DFT results

HgHfS2 (space group P3m1) by r2SCAN+rVV10 → mean atomic volume 25.5 Å³ per atom